ωB97X-D3(BJ) run on gaseous SiS2, name: silicon disulfide finished: Hirshfeld atomic charge of Si = 0.42 e, charge on each sulfur atom by Hirshfeld partitioning = -0.21 e
r2SCAN+rVV10 run on amorphous TiO2 with 4.1 OH per nm², reaction O-H* + RuCpEt(CO)2 → O-RuEt(CO)2* + CpH (RuCpEt(CO)2 = dicarbonyl(cyclopentadienyl)(ethyl)ruthenium), 1.46 nm² cell (remark: one patch of a glass that a learned potential made) finished: dTS(H–C) of the bond formed in the reaction = 1.31 angstrom, dTS(Ru–O) of the bond formed in the reaction = 2.09 angstrom, dTS(O–H) of the bond cleaved in the reaction = 1.29 angstrom, lower bound on the magnitude of the imaginary vibrational frequency at the transition state = 968 cm-1
r2SCAN run on bcc Mo(110) / 7.2 F atoms per nm² / hcp Ru(0001) junction, bottom-to-top order, 14:15 surface-cell match, maximum strain 1.4%, 11° twist between close-packed rows of successive crystals (remark: an idealized interface) finished: mean Bader charge of the interlayer's F atoms = -0.71 e, min. F-Mo interatomic distance, d_min = 2.04 angstrom, min. F-Ru interatomic distance, d_min = 2.08 angstrom
LAK on r2SCAN geometries run on a-InGaZnO₄, Zn atom (bonded to 4 O; 2.94 Å from the defect) at interstitial H (charge +1; as a hydroxyl; nearest metals Ga at 2.5 Å, Zn at 2.5 Å, Zn at 2.7 Å, Ga at 2.7 Å and Ga at 2.8 Å) (remark: such values missed their lab check; a learned potential made the glass; includes a lasting rearrangement of the glass) finished: C_Q(⁶⁷Zn) = -20.5 MHz
r2SCAN+rVV10 run on β-Si₃N₄(0001) surface with 6.0 NH₂/nm² and 6.0 NH/nm², reaction N-H* + SiH3(NiPr2) → N-SiH2(NiPr2)* + H2 (first ligand exchange), 1.50 nm² supercell (remark: charges from the smooth valence density) finished: net Bader charge of the reacting N at the TS = -1.90 e, net Bader charge of the reacting Si at the TS = 2.85 e
r2SCAN+rVV10 run on atomic O adsorbed on Pt(111), with a quarter layer of O in fcc hollows (2×2), surface coverage 0.94 /nm² finished: shortest interfacial O-Pt bond, adsorbate O to substrate Pt = 2.00 angstrom
PBEsol on HSE06 geometries run on hexagonal La₂O₃ [P3̄m1], point defect v_{La}, charge 0, spin 1/2, about C1 symmetry, nucleus: La with 7 O at 2.28 to 2.79 Å, 2.63 Å from the atom with the most spin (remark: a lower, rearranged state exists; the state is in doubt; the isotropic part lacks core polarization) finished: isotropic hyperfine constant a_iso of ¹³⁹La = -7.20 MHz, anisotropic HF constant b of ¹³⁹La (defined by A∥ = a + 2b) = 0.35 MHz
PBEsol ΔSCF on r2SCAN+rVV10 geometries run on bare (1̄11) surface of monoclinic ZrO₂, surface O atom (bonded to 3 Zr, and to Hf of the adsorbate; 0.5 Å below the adsorbate-free surface's top heavy atom; one of 2 alike) beside the adsorbed product of the step Hf(NMe2)4 → Hf(NMe2)3* + NMe2*, at a coverage of 0.75/nm² (remark: its lab check passed, but had no case like this; the product may have lower forms) finished: O 1s binding energy (referenced to the vacuum level of the adsorbate-free surface, calibrated to one measured line) = 535.34 eV, ΔEB(O 1s) relative to the substrate line = 0.00 eV